Computed values

When an O atom (bonded to 1 Ga and 3 Zn; 2.99 Å from the defect) at an O vacancy holding one H (charge -1; as H on metal; the missing O was bonded to 2 In and 1 Zn; nearest metals In at 1.8 Å, In at 1.8 Å, Zn at 2.0 Å, Ga at 3.0 Å and Ga at 3.4 Å) in non-crystalline InGaZnO4 formed by cooling at 3 kelvin per picosecond is calculated with r2SCAN meta-GGA (remark: not checked against measurements; a learned potential made the glass; metals trap two of the electrons, and in HSE06 such forms are almost never as stable as charge +1; without the cell's charged background, about 0.2 eV higher per unit of positive charge; with the core hole its sign may differ), the initial-state chemical shift of the O 1s binding energy from its mean in the defect-free film is 0.55 eV and the initial-state ΔBE(O 1s) vs. the same atom without the defect is -0.16 eV. We ran r2SCAN meta-GGA on an In atom (bonded to 6 O; 3.26 Å from the defect) at an O vacancy (charge 0; the missing O was bonded to 3 In; nearest metals In at 1.4 Å, In at 2.1 Å, In at 2.4 Å, In at 3.3 Å and In at 3.3 Å) in amorphous In-Zn oxide (In:Zn = 2:1) (remark: not checked against measurements; a learned potential made the glass; with the core hole its sign may differ) and found that its initial-state chemical shift of the In 1s binding energy from its mean in the defect-free film is -0.14 eV and its initial-state ΔBE(In 1s) vs. the same atom without the defect is -0.13 eV. When a surface Si atom (bonded to 3 Si, and to C of the adsorbate; 0.4 Å below the adsorbate-free surface's top heavy atom) beside intact adsorbed COS on pristine p(2×2)-reconstructed Si(100) with buckled dimers (coverage 0.85 × 10¹⁴ cm⁻²) is calculated with HSE06 ΔSCF on r²SCAN+rVV10 geometries (remark: its lab check passed, but had no case like this; partly dissociated, with a bond stretched by over 18%), the BE(Si 2p3/2) relative to E_vac of the surface prior to adsorption (single-line experimental calibration) is 104.58 eV and the Si 2p3/2 CLS relative to the substrate component is 0.29 eV. We ran RPBE//rev-vdW-DF2 on ZnF2 on W(110) (remark: the same calculation in rev-vdW-DF2 missed its lab check on binding energies; an adsorbate has partly split; some starts fell apart, so it may be short-lived) and found that its free energy of adsorption with harmonic vibrational contributions at 200 °C and 10 Pa is -0.78 eV, its free energy of adsorption with harmonic vibrational contributions at 300 °C and 10 Pa is -0.56 eV and its free energy of adsorption with harmonic vibrational contributions at 400 °C and 10 Pa is -0.35 eV. When the gas-phase reaction MoH2Cp2 + SiH3NHSiH3 → MoH(N(SiH3)2)Cp2 + H2 (second reactant: a molecular model of an imide bridge; surface modeled: silicon nitride) is calculated with PW6B95-D3(BJ)//ωB97X-D3(BJ) (remark: not checked against measurements), the ΔH_rxn at 298 K is -1.6 kJ mol⁻¹. We ran r2SCAN meta-GGA on a suspended (001)-oriented film, 1.02 nm in thickness, of titanium monoaluminide (TiAl) (P4/mmm) (5 atomic monolayers, Al termination top and bottom, 4-atom cell indexing) (remark: not checked against measurements) and found that its E − E_bulk per atom (0 K, μ of excess atoms set to that of metallic Al) is 0.269 eV per atom and its surface energy per nominal area at 0 K (excess atoms referenced to Al metal) is 1.36 J/m². We ran r2SCAN meta-GGA on glide by [0001] on the (10-10) slip plane of carborundum (SiC) (P63mc) (d = 1.78 Å between the atomic planes on either side of the cut) (remark: not checked against measurements) and found that its unstable stacking fault energy γ_usf with relaxation only normal to the slip plane is 4646 mJ/m², its normalized displacement at the GSFE curve maximum, with atoms relaxed only normal to the fault plane is 0.28 and its τ_max (relaxed only along the normal) is 48.54 GPa. We ran rev-vdW-DF2//r²SCAN+rVV10 on the etch step *Ti + *NH2 + HF(g) → *Ti-F + NH3(g) (HF turning NH2 into NH3; once the site has reacted with 1 HF) on TiN(111), with a full layer of NH in the places of the next N (A = 0.93 nm² per surface cell) (remark: not checked against measurements) and found that its intrinsic activation energy (relative to the adsorbed reactant) is 0.31 eV, its relative energy of the transition state, with the separated reactants as zero is -0.16 eV and its energy barrier of the back reaction from the adsorbed products is 0.33 eV. When the gas-phase dissociative ionization e⁻ + LaCl3(OH2) → LaCl3 + H2O⁺ + 2 e⁻ is calculated with ωB97M-V//ωB97X-D3(BJ) (remark: not checked against measurements), the thermodynamic energy threshold E_thr at 0 K is 13.49 eV. When one Ga atom on free-standing pristine monolayer 1T-ZrS2 is calculated with RPBE on r²SCAN+rVV10 geometries (remark: not checked against measurements; may not be converged), the activation energy for penetration of the sheet from the site where it lands is 4.13 eV. When F adatom on Al-terminated Al3Ti(110) is calculated with rev-vdW-DF2, the change in zero-point vibrational energy (ZPVE) upon adsorption is 0.04 eV, the net adsorbate charge (Bader partitioning of the electron density) is -0.99 e, the ΔΦ_ads at an area of 1.4 nm² per adsorbate is 0.04 eV and the highest harmonic vibrational frequency of the adsorbate is 349 cm^-1. We ran r²SCAN+rVV10 on wz-AlN with a cation-site Sc concentration of 27.1% ((0001) film, biaxial strain ε = 0%, one Al35Sc13N48 quasirandom cell, lowest-lying unconstrained +P to −P path found, 48 f.u.) (remark: not checked against measurements) and found that its polarisation switching barrier is 74.7 meV per formula unit. We ran r²SCAN+rVV10 on one Ar atom in SiOₓ glass (x = 1.75, simulated as Si40O70) (at one cell's limiting aperture, a ring window of 7 Si and 7 O atoms, centered 1.89 Å from the closest atom of the undeformed glass, nearest contact Ar–O 2.57 Å) (remark: the glass is a bond-switching model) and found that its hop distance over the barrier is 5.0 Å, its max net atomic shift over the hop (glass atoms only) is 0.3 Å, its ETS − E(shallower site) for that single hop at coarser settings is 1.48 eV and its diffusion barrier of that individual hop from its more stable site, with coarser settings is 1.65 eV. We ran r²SCAN-D4//ωB97X-D3(BJ) on gaseous ZrF(NMe2) (name: (dimethylamido)fluorozirconium) (remark: not checked against measurements) and found that its vertical detachment energy (VDE) of the anion is 0.59 eV. When SiF3CH3* dissociation to CH3* + SiF3* on NiSi2(111)-Si is calculated with RPBE//rev-vdW-DF2 (remark: the reactant is unbound in this method, so this means little), the activation barrier relative to the adsorbed reactant is 2.09 eV. We ran scalar-relativistic Hartree-Fock on an isolated neutral Na–Y atom pair (lowest electronic state found, head-on collision, vs. center-of-mass energy) (remark: not checked against measurements) and found that its apsis of the collision at 1 eV is 2.493 Å, its apsis of the collision at 3 eV is 2.056 Å, its apsis of the collision at 10 eV is 1.638 Å, its apsis of the collision at 30 eV is 1.306 Å, its apsis of the collision at 100 eV is 0.955 Å and its apsis of the collision at 300 eV is 0.701 Å.